When orthorhombic Ba2SO in Pnnm is calculated with DFT-PBEsol, the formation energy referenced to the P63/mmc phases of BaO and BaS is 104.7 meV per atom.